* hydroxyl-terminated α-Al$_2$O$_3$(0001) at a bridging OH coverage of 15.3 nm⁻², N atom (in a molecule with no bond to the surface; bonded to 2 C and Hf; accepting an H bond from O; one of 4 alike) of intact adsorbed Hf(NEtMe)4, surface coverage 0.73 nm⁻²: r2SCAN ΔSCF on r2SCAN+rVV10 geometries (remark: not checked against measurements) N 1s core-level shift relative to N bonded to 2 C and one Hf in gas-phase Hf(NEtMe)4 -0.52 eV, initial-state term ΔE$_{init}$ of the N 1s binding-energy shift from N with 2 C and one Hf as nearest neighbours in Hf(NEtMe)4 vapour 0.22 eV, N 1s core-level shift (final-state part only) vs. N bonded to 2 C and Hf in gas-phase tetrakis(ethylmethylamino)hafnium -0.74 eV
* AlN, Ga$_\text{Al}$–Sc$_\text{Al}$ complex, charge 0, atom: N with 2 Al at 1.87 Å, 1 Ga at 1.93 Å and 1 Sc at 2.07 Å, 1.9 Å from the defect: HSE06 ΔSCF on r2SCAN geometries (remark: such values missed their lab check) N 1s core-level binding energy shift from the defect-free crystal -0.20 eV
* α-cristobalite SiO$_2$ (101) with silanol number α$_{OH}$ = 4.9 nm⁻² (single silanols), N atom (in C8H19HfN2; bonded to 2 C and Hf) of the adsorbed product of the step O-Hf(NEt2)3* → O-Hf(NEt2)(NEtCHMe)* + HNEt2 (earlier: Hf(NEt2)4 binds at O-H and loses NEt2 as HNEt2), surface coverage 0.61 nm⁻²: HSE06 ΔSCF on r2SCAN+rVV10 geometries (remark: not checked against measurements; the product may have lower forms) N 1s binding energy shift with respect to N bonded to 2 C and Hf in gas-phase tetrakis(diethylamido)hafnium -0.24 eV
* bare (001) surface of monoclinic HfO$_2$, N atom (in C4H13N2Si; bonded to 2 C and Si) of reacted SiH(NMe2)3 (split into C4H13N2Si (on Hf and O) and C2H6N (on Hf)), surface coverage 0.95 nm⁻²: HSE06 ΔSCF on r2SCAN+rVV10 geometries (remark: not checked against measurements; the surface is metastable, as it has a lower form; other products may be lower) shift in nitrogen 1s binding energy from that of nitrogen bonded to 2 C and Si in tris(dimethylamino)silane vapour 0.27 eV
* beta-Si3N4 (space group P63/m), Hf on Si's site next to a vacancy of N, charge +3, on the N site with 3 Si at 1.73 Å, atom: N with 2 Si at 1.72 to 1.73 Å and 1 Hf at 1.98 Å, 2.0 Å from the defect: r2SCAN ΔSCF (remark: such values missed their lab check) N 1s BE shift referenced to the same crystallographic site in the pristine host 0.79 eV, N 1s binding energy minus its site-averaged value in the defect-free lattice 0.89 eV, N 1s initial-state CLS vs. the equivalent site in defect-free bulk 1.12 eV, core-hole screening component of the nitrogen 1s XPS chemical shift vs. the same crystallographic site in the defect-free crystal -0.33 eV
* Ru(0001), with a quarter layer of O in hcp hollows (2×2), N atom (bonded to 2 H and C, and to Ru of the surface) of intact adsorbed (3-aminopropyl)triethoxysilane, coverage 0.57 per nm²: r2SCAN ΔSCF on r2SCAN+rVV10 geometries (remark: not checked against measurements) core-level N 1s binding-energy shift (relative to N bonded to 2 H and C in gaseous APTES, after adding the adsorbate-free surface's work function) 0.33 eV, initial-state part of the N 1s shift (relative to N bonded to 2 H and C in gaseous APTES, after adding the adsorbate-free surface's work function) 3.14 eV, final-state (screening) part of the N 1s shift (relative to N bonded to 2 H and C in gaseous APTES, after adding the adsorbate-free surface's work function) -2.81 eV
* Si$_3$N$_4$/Al$_{0.25}$Ga$_{0.75}$N structure with polar interfaces, N atom (bonded to 1 H at 1.02 Å and 2 Si at 1.69 to 1.72 Å; 2.8 Å from the defect's centre; 2.8 Å into the amorphous Si3N4 from the interface at the metal face (0001) of Al0.25Ga0.75N) at an N dangling bond (backed by two Si and one Ga) (charge -1; 1.1 Å into the amorphous Si3N4 from the interface at the metal face (0001) of Al0.25Ga0.75N) in a stack: r2SCAN ΔSCF on HSE06 geometries (remark: atoms' shifts narrowly missed their lab check; one small model of the interface; includes this model's interface dipole) ΔE$_B$(N 1s) with respect to the mean E$_B$ inside the Al$_{0.25}$Ga$_{0.75}$N without the defect -0.28 eV
* Si$_3$N$_4$/GaN structure with polar interfaces, N atom (bonded to 1 H at 1.01 Å and 3 Ga at 1.95 to 1.96 Å; bonded to the added H; 6.2 Å into the GaN from the interface at the N face (000-1) of GaN) at interstitial H (charge +1; 5.2 Å into the GaN from the interface at the N face (000-1) of GaN) in a stack: PBEsol ΔSCF on HSE06 geometries (remark: atoms' shifts narrowly missed their lab check; one small model of the interface) ΔE$_B$(N 1s) with respect to the mean E$_B$ inside the GaN without the defect 1.13 eV, N 1s binding energy shift due to initial-state effects, relative to the line averaged over the GaN interior before the defect is introduced 0.76 eV, total N 1s BE shift minus its initial-state part (ref. mean line inside defect-free GaN) 0.37 eV
* TiN(001)/a-Al$_2$O$_3$/TiN(001) stack with 5.2 extra O atoms per nm², N atom (bonded to 5 Ti at 2.07 to 2.20 Å; 3.1 Å from the defect's centre; in the electrode's outer plane) at N on O's site (1.9 Å into the amorphous Al2O3 from the electrode's outer plane) in a stack: r2SCAN ΔSCF (remark: atoms' shifts narrowly missed their lab check; one small model of the interface; the stack has a lower, rebuilt form) N 1s CLS vs. the same atom with the defect absent -0.15 eV
* (0001) face of hexagonal-phase La$_2$O$_3$ after hydroxylation, with OH at an areal density of 10.0 nm⁻², N atom (in C4H13N2OTi; bonded to 2 C and Ti; one of 2 alike) of the adsorbed product of the step O-Ti(NMe2)3* + H2O → O-Ti(NMe2)2(OH)* + HNMe2 (earlier: Ti(NMe2)4 binds at O-H and loses NMe2 as HNMe2), surface coverage 0.83 nm⁻²: PBEsol ΔSCF on r2SCAN+rVV10 geometries (remark: not checked against measurements; one of several forms of this termination; the surface is metastable, as it has a lower form; the product may have lower forms; a little less sure, as it converged slowly) ΔE$_B$(N 1s) relative to N bound to 2 C and Ti in TDMAT vapor -1.58 eV
* Si3N4 on Si(001), N atom (bonded to 1 H at 1.03 Å and 3 Si at 1.79 to 2.00 Å; bonded to the added H; 0.2 Å into the amorphous Si3N4 from the interface) at interstitial H (charge +1; 0.4 Å into the Si from the interface) in a stack: r2SCAN ΔSCF on HSE06 geometries (remark: atoms' shifts narrowly missed their lab check; one small model of the interface) ΔBE(N 1s) vs. the interior mean of defect-free amorphous Si$_3$N$_4$ 1.85 eV
* uncovered (111) face of iridium, N atom (in C6H18N3Ti; bonded to 2 C and Ti, and to Ir of the surface; one of 2 alike) of the adsorbed product of the step Ti(NMe2)4 → Ti(NMe2)3* + NMe2*, surface coverage 0.98 nm⁻²: r2SCAN ΔSCF on r2SCAN+rVV10 geometries (remark: not checked against measurements; the product may have lower forms) N 1s binding energy shift with respect to N bound to 2 C and one Ti in gas-phase TDMAT (work function of the adsorbate-free surface added) 1.31 eV, initial-state part of the N 1s shift (relative to N bonded to 2 C and Ti in gaseous Ti(NMe2)4, after adding the adsorbate-free surface's work function) 3.58 eV, final-state (screening) part of the N 1s shift (relative to N bonded to 2 C and Ti in gaseous Ti(NMe2)4, after adding the adsorbate-free surface's work function) -2.27 eV
* TiN(001)/a-ZrO$_2$/TiN(001) stack with 5.2 extra O atoms per nm², N atom (bonded to 6 Ti at 2.07 to 2.15 Å; 3.0 Å from the defect's centre; 2.2 Å into the electrode from the electrode's other outer plane) at O on N's site (4.3 Å into the electrode from the electrode's outer plane) in a stack: r2SCAN ΔSCF (remark: atoms' shifts narrowly missed their lab check; one small model of the interface) N 1s CLS vs. the same atom with the defect absent 0.13 eV
* nitrided SiO2 on Si(001), N atom (bonded to 3 Si at 1.73 to 1.83 Å; 3.2 Å from the defect's centre; 0.3 Å into the amorphous SiO2 from the interface) at a Si dangling bond (backed by three Si) with N in place of the Si (charge 0; 1.8 Å into the Si from the interface) in a stack: HSE06 ΔSCF (remark: atoms' shifts narrowly missed their lab check; one small model of the interface) N 1s CLS vs. the same atom with the defect absent 0.10 eV
* structural model 2 of the SiO$_2$ film on Si$_3$N$_4$, N atom (bonded to 4 Si at 1.80 to 2.03 Å; 2.0 Å from the defect's centre; 5.5 Å into the amorphous Si3N4 from the other interface) at a Si dangling bond (backed by three N) (charge +1; 6.4 Å into the amorphous Si3N4 from the interface) in a stack: r2SCAN ΔSCF on HSE06 geometries (remark: atoms' shifts narrowly missed their lab check; one small model of the interface) ΔBE(N 1s) vs. the interior mean of defect-free amorphous Si$_3$N$_4$ 2.03 eV
* pseudomorphic Al$_{0.25}$Ga$_{0.75}$N layer on a GaN(0001) substrate, N atom (bonded to 4 Ga at 1.98 to 2.13 Å and 1 Al at 2.21 Å; 4.9 Å from the defect's centre; 1.2 Å into the Al0.25Ga0.75N from the interface at the Ga face (0001) of GaN) at an N vacancy (charge +3; 6.1 Å into the Al0.25Ga0.75N from the interface at the Ga face (0001) of GaN) in a stack: r2SCAN ΔSCF on HSE06 geometries (remark: atoms' shifts narrowly missed their lab check; one small model of the interface; the alloy is an ordered stand-in; includes this model's interface dipole) ΔE$_B$(N 1s) with respect to the mean E$_B$ inside the GaN without the defect 1.19 eV
* GaN, Os$_\text{Ga}$, charge +1, atom: N with 1 Os at 1.96 Å and 3 Ga at 1.98 to 1.99 Å, 2.0 Å from the defect: HSE06 ΔSCF on r2SCAN geometries (remark: such values missed their lab check) N 1s core-level binding energy shift from the defect-free crystal 0.93 eV
* bare GaAs(110), N atom (bonded to 2 C and Zr, and to Ga of the surface; one of 2 alike) of intact adsorbed Zr(NMe2)4, coverage 0.74 per nm²: HSE06 ΔSCF on r2SCAN+rVV10 geometries (remark: not checked against measurements) N 1s core-level shift relative to N bonded to 2 C and Zr in gas-phase Zr(NMe2)4 0.85 eV
* TiN(001)/a-Ta$_2$O$_5$/TiN(001) stack with 5.2 extra O atoms per nm², N atom (bonded to 1 C at 1.39 Å, 2 Ti at 1.99 to 2.27 Å and 1 Ta at 2.21 Å; bonded to the added C; 1.4 Å outside the electrode's outer plane) at C on O's site (in the electrode's outer plane) in a stack: PBEsol ΔSCF on r2SCAN geometries (remark: atoms' shifts narrowly missed their lab check; one small model of the interface; includes a wider rearrangement of the stack; atoms move off their sites) N 1s CLS vs. the same atom with the defect absent 0.88 eV, initial-state N 1s binding energy shift relative to the same atom in the defect-free structure 0.71 eV, final-state relaxation contribution to the N 1s BE shift vs. the same atom with no defect 0.17 eV
* clean Si$_{0.5}$Ge$_{0.5}$(100)-p(2×2) with buckled dimers, N atom (bonded to 2 C and Si, and to Si of the surface) of intact adsorbed SiMe2(NMe2)2, surface coverage 0.82 nm⁻²: PBEsol ΔSCF on r2SCAN+rVV10 geometries (remark: not checked against measurements; one random arrangement of the alloy; at best metastable, as a reacted form is lower) change in N 1s binding energy from that of N bonded to one Si and 2 C in bis(dimethylamino)dimethylsilane vapour 1.33 eV
* hexagonal BN, Mg$_\text{B}$–N$_\text{B}$ complex, at the measured lattice, charge -1, atom: N with 2 B at 1.38 to 1.39 Å and 1 Mg at 1.91 Å, 1.6 Å from the defect: PBEsol ΔSCF on r2SCAN geometries (remark: such values missed their lab check) N 1s core-level binding energy shift from the defect-free crystal -3.13 eV
* uncovered (111) face of copper, N atom (bonded to 2 C and Zr; N-C 1.45 to 1.46 Å, N-Zr 2.08 Å) of intact adsorbed Zr(NEtMe)4, surface coverage 0.67 nm⁻²: PBEsol ΔSCF on r2SCAN+rVV10 geometries (remark: not checked against measurements; the hole is probably overscreened in this small cell; a charge-transfer final state, so the main line may lie higher) core-level N 1s binding-energy shift (relative to N bonded to 2 C and Zr in gaseous Zr(NEtMe)4, after adding the adsorbate-free surface's work function) 0.06 eV
* uncovered (111) face of platinum, N atom (bonded to 2 C and Si, and to Pt of the surface) of intact adsorbed SiMe3(NMe2), surface coverage 0.94 nm⁻²: RPBE ΔSCF on r2SCAN+rVV10 geometries (remark: not checked against measurements) core-level N 1s binding-energy shift (relative to N bonded to 2 C and Si in gaseous SiMe3(NMe2), after adding the adsorbate-free surface's work function) 0.76 eV
* uncovered (110) face of tantalum, N atom (in C6H18N3Ti; bonded to 2 C and Ti) of the adsorbed product of the step Ti(NMe2)4 → Ti(NMe2)3* + NMe2*, surface coverage 0.81 nm⁻²: r2SCAN ΔSCF on r2SCAN+rVV10 geometries (remark: not checked against measurements; the product may have lower forms) N 1s binding energy shift with respect to N bound to 2 C and one Ti in gas-phase TDMAT (work function of the adsorbate-free surface added) 0.10 eV, initial-state part of the N 1s shift (relative to N bonded to 2 C and Ti in gaseous Ti(NMe2)4, after adding the adsorbate-free surface's work function) 1.93 eV, final-state (screening) part of the N 1s shift (relative to N bonded to 2 C and Ti in gaseous Ti(NMe2)4, after adding the adsorbate-free surface's work function) -1.83 eV